{"formula": "ScV2O4", "sg": "#141", "case": "face: (0 0 1)", "xc": "a learned potential, on slabs that it relaxed and DFT didn't", "weighted surface energy ⟨γ⟩ from the Wulff construction (slabs optimised with an ML potential, not with DFT) [J m⁻²]": 1.27, "relative area of the predominant {hkl} family on the equilibrium crystal shape (ECS), from MLIP-optimized slabs without DFT reoptimization [%]": 62, "flatness of the Wulff construction from slabs optimized with a machine-learned interatomic potential and not with DFT": 1.02, "Wulff shape elongation (MLIP-relaxed slabs, no DFT relaxation)": 1, "sphericity of the equilibrium crystal shape from slabs relaxed with a machine-learning potential rather than DFT": 0.83, "proportion of the equilibrium habit covered by {001} faces, based on MLP-relaxed slabs without DFT re-relaxation [%]": 32.2}
{"formula": "barite-type BaCrO4", "xc": "a learned potential, on slabs that it relaxed and DFT didn't", "weighted surface energy ⟨γ⟩ from the Wulff construction (slabs optimised with an ML potential, not with DFT) [J m⁻²]": 0.49, "relative area of the predominant {hkl} family on the equilibrium crystal shape (ECS), from MLIP-optimized slabs without DFT reoptimization [%]": 31, "flatness of the Wulff construction from slabs optimized with a machine-learned interatomic potential and not with DFT": 1.05, "Wulff shape elongation (MLIP-relaxed slabs, no DFT relaxation)": 1.04, "sphericity of the equilibrium crystal shape from slabs relaxed with a machine-learning potential rather than DFT": 0.914}